Within PBE, monoclinic SnCuAg2 [Pm] is found to have a shortest Ag–neighbor distance in the first coordination shell of 2.786 angstrom and a longest Ag bond length in the first coordination shell of 3.286 angstrom.
monoclinic Sn2Cu5Ag [Pm] was studied in LDA, where its shortest Ag–neighbor distance in the first coordination shell equals 2.623 angstrom and its longest Ag bond length in the first coordination shell equals 2.922 angstrom.
Within PBEsol, monoclinic CrAgO2 [C2/m] is found to have a shortest Ag–neighbor distance in the first coordination shell of 2.096 angstrom and a longest Ag bond length in the first coordination shell of 2.096 angstrom.
monoclinic AgNa3H4O4 [Cm] was studied in PBEsol, where its shortest Ag–neighbor distance in the first coordination shell equals 2.399 angstrom and its longest Ag bond length in the first coordination shell equals 2.617 angstrom.
monoclinic Ag [C2/m] was studied in PBE, where its shortest Ag–neighbor distance in the first coordination shell equals 2.907 angstrom and its longest Ag bond length in the first coordination shell equals 2.940 angstrom.
W4Mo2Ir3Ag3 [Pm] was studied in r2SCAN, where its shortest Ag–neighbor distance in the first coordination shell equals 2.746 angstrom and its longest Ag bond length in the first coordination shell equals 2.880 angstrom.
Within PBE, monoclinic Sn4CuAg11 [Pm] is found to have a shortest Ag–neighbor distance in the first coordination shell of 2.886 angstrom and a longest Ag bond length in the first coordination shell of 3.143 angstrom.
monoclinic PbAg2O2 [C2/c] was studied in r2SCAN, where its shortest Ag–neighbor distance in the first coordination shell equals 2.094 angstrom and its longest Ag bond length in the first coordination shell equals 2.095 angstrom.
Within PBEsol, monoclinic AgAu [Pm] is found to have a shortest Ag–neighbor distance in the first coordination shell of 2.850 angstrom and a longest Ag bond length in the first coordination shell of 2.907 angstrom.
monoclinic Ag4Cs2Cl4IBr [Pm] was studied in PBEsol, where its shortest Ag–neighbor distance in the first coordination shell equals 2.554 angstrom and its longest Ag bond length in the first coordination shell equals 2.906 angstrom.
monoclinic AlAgCoAs [Pm] was studied in PBE, where its shortest Ag–neighbor distance in the first coordination shell equals 2.650 angstrom and its longest Ag bond length in the first coordination shell equals 3.073 angstrom.
monoclinic Sn2Au2Ag3Pd [Pm] was studied in PBE, where its shortest Ag–neighbor distance in the first coordination shell equals 2.905 angstrom and its longest Ag bond length in the first coordination shell equals 3.075 angstrom.